Simulation summary

lapieite (CuNiSbS₃), (010) surface plane, d_slab = 3.7 Å; LDA; ionization potential (IP): 5.26 eV
LaScNiS3 (P21/m), (010) surface, 5.6 Å film; r2SCAN; ionization potential (IP): 3.76 eV
CsYbS₂ (#166), (112̄0) surface plane, d_slab = 5.9 Å; HSE06 (remark: 4f levels left out); ionization potential (IP): 4.37 eV
ZrSnSe₄ (#36), nanosheet, layer number N = 1; rVV10; ionization potential (IP): 5.19 eV